| Crystal | System | Method | Remark | Result |
|---|---|---|---|---|
| otherwise bare Ge(001)-(2×1) | reaction SH* → S* + H* (decomposition of an adsorbed fragment; the group's H moves to a surface Ge atom that is bonded to its site, and its S atom bonds to a surface Ge atom that is two bonds from its site) at neighbouring atoms of two dimers in one row (Ge-SH and Ge-H), 2.56 nm² surface cell | r2SCAN+rVV10 | a state with two lone dangling bonds may have a lower, spin-polarized form | zero-point vibrational contribution to the energy of reaction 0.00 eV |
| In₂O₃ (amorphous) | reaction In-O + NH3 → In-NH2 + H-O of one molecule with one In-O bond, one representative scissile bond (2.15 Å), attacked In centre bound to 5 O, leaving-group O bound to 4 In at 99°, 102° and 107° to the scissile bond | r2SCAN+rVV10 | a learned potential made the glass; other bonds change too; the attacked bond doesn't fully break | reaction-energy zero-point correction ΔZPE (free gas and pristine glass as reference) 0.11 eV |